First-principles data

Task: estimate the r²SCAN result for TiAl2Si (space group I4/mmm).
Answer: shear modulus 92.9 GPa, modulus of elasticity 223 GPa, Poisson's ratio 0.20, theoretical density 3.64 g/cm3, bulk modulus −V(∂P/∂V) 125 GPa and universal anisotropy index A^U 0.43

Q: What does r²SCAN give for ordered La₃In₀.₈Al₀.₂ (space group P4/mmm)?
A: The shear modulus is 21.8 GPa, the modulus of elasticity is 54.6 GPa, the Poisson's ratio is 0.25, the theoretical density is 6.59 g/cm3, the bulk modulus −V(∂P/∂V) is 36.8 GPa and the universal anisotropy index A^U is 0.17.

Task: estimate the r²SCAN result for Hf₂CrB₆ (space group P6/mmm).
Answer: shear modulus 227 GPa, modulus of elasticity 518 GPa, Poisson's ratio 0.14, theoretical density 9.37 g/cm3, bulk modulus −V(∂P/∂V) 238 GPa and universal anisotropy index A^U 0.13

Task: estimate the r²SCAN result for Ba₂SrO₃ (space group Immm).
Answer: shear modulus 42.1 GPa, modulus of elasticity 107 GPa, Poisson's ratio 0.28, theoretical density 5.71 g/cm3, bulk modulus −V(∂P/∂V) 79.7 GPa and universal anisotropy index A^U 0.04